Simulation summary

At the DFT-PBEsol level, a sheet of ReHfS$_2$Se$_2$ (remark: doubtful) shows a work function φ of 5.7 eV. At the DFT-PBE level, CoPd2Ni (P2/m) shows a total magnetic moment per atom of 0.8 μB/atom. At the DFT-PBE level, In2GaAs2Sb (I4mm) shows a formation energy per atom of 0.0 eV atom⁻¹. According to rSCAN, delta-tungsten mononitride (remark: doubtful: it includes the strain energy of another functional's geometry) has an energy relative to wurtzite of -30.25 meV/atom. According to DFT-PBEsol, ordered In$_{0.25}$Al$_{0.5}$Ga$_{0.25}$P$_{0.25}$As$_{0.75}$ (Pm, no. 6) (+0.5% isotropic strain within the (001) plane) has a strain energy of 0.365 meV/atom. At the optB86b-vdW level, TiSTe (P$\bar{6}$m2, no. 187) shows a total magnetic moment per atom of 0.0 μB/atom. At the DFT-PBEsol level, Zr$_2$PbBaO$_6$ (Cm, no. 8) ((100) in-plane biaxial strain of -2.25%, no out-of-plane cell relaxation) shows a calculated band gap E$_g$ of 3.5 eV. According to rSCAN, a sheet of InGaTe2 (remark: doubtful) has a harmonic mean of the directional hole effective masses of 0.261 m0. According to DFT (r2SCAN), AlIrRuTi (P4mm, no. 99) (-1.5% axial strain in the [001] direction) has a V/N of 14 A^3/atom. At the PET-OMAD-S (machine-learned potential) level, rock-salt TiN (Fm-3m) (-4.5% biaxial strain in the (001) plane, other dimensions held) shows a strain energy of 95.18 meV/atom and a mean in-plane stress σ$_∥$ (positive = tensile) of -41.92 GPa. At the PET-OMat-S (machine-learned potential) level, a sheet of ordered W$_{0.5}$Mo$_{0.5}$Te$_2$ (uniaxial ΔL/L$_0$ = +0.75% along the in-plane direction orthogonal to a shortest lattice vector) shows a strain energy of 0.427 meV/atom and a uniaxial membrane stress (negative in compression) of 0.532 N/m. According to PET-OMat-S (machine-learned potential), CoSe (P63/mmc) (-2.4% uniaxial strain along [0001]) (remark: without LO-TO splitting) has a maximum zone-center phonon frequency (no LO-TO splitting) of 253 cm-1. At the vdW-DF level, CdLiH$_2$ (P4/mmm, no. 123) shows a V/N of 13 A^3/atom. At the PET-OMat-S (machine-learned potential) level, Lu2FeGa8 (P4/mmm) shows a formation energy per atom of -0.4 eV atom⁻¹. At the PET-MAD-S 1.6 (machine-learned potential) level, lead(II) zirconate (PbZrO$_3$) (P4mm, no. 99) ((001) in-plane biaxial strain of -2.25%, no out-of-plane cell relaxation) shows a strain energy of 15.84 meV/atom and a mean in-plane stress σ$_∥$ (positive = tensile) of -8.127 GPa. At the DFT-PBE level, Fe3PtPdNi (Amm2) (+1.6% uniaxial strain along [100], other dimensions held) shows a total magnetic moment per atom of 1.7 μB/atom.